Computed values

## Si (silicon), substitutional Mg (MgSi), charge -1, spin 1/2, about C3v symmetry, nucleus: Si with 3 Si at 2.32 to 2.33 Å and 1 Mg at 2.66 Å, with the most spin
r2SCAN on HSE06 geometries results
remark: the isotropic part lacks core polarization
isotropic ²⁹Si hyperfine coupling a: -103 MHz
axial ²⁹Si hyperfine coupling b (A∥ = a + 2b): -45.0 MHz

## 4H-silicon carbide, vacancy–F defect pair (VC–FC), 4H polytype, charge 0, spin 1/2, on the quasi-cubic site of C and the quasi-cubic site of C, about C1 symmetry, nucleus: Si with 4 C at 1.87 to 1.89 Å, 2.9 Å from the atom with the most spin
r2SCAN on HSE06 geometries results
remark: the isotropic part lacks core polarization
isotropic ²⁹Si hyperfine coupling a: -34.3 MHz
axial ²⁹Si hyperfine coupling b (A∥ = a + 2b): -1.97 MHz

## β-silicon nitride (No. 176), Si-site Zn (ZnSi), charge 0, spin 1, about Cs symmetry, nucleus: Si with 4 N at 1.66 to 1.76 Å, 3.52 Å from the atom with the most spin, mean of 2 alike
PBEsol on HSE06 geometries results
remark: the isotropic part lacks core polarization
isotropic ²⁹Si hyperfine coupling a: 3.21 MHz
axial ²⁹Si hyperfine coupling b (A∥ = a + 2b): -0.14 MHz

## alpha-quartz SiO2 (P3221), Fe on Si's site, charge +1, spin 3/2, about C2 symmetry, nucleus: Si with 4 O at 1.60 to 1.69 Å, 3.13 Å from the atom with the most spin, mean of 2 alike
PBEsol on HSE06 geometries results
remark: the isotropic part lacks core polarization
isotropic ²⁹Si hyperfine coupling a: -6.97 MHz
axial ²⁹Si hyperfine coupling b (A∥ = a + 2b): -0.99 MHz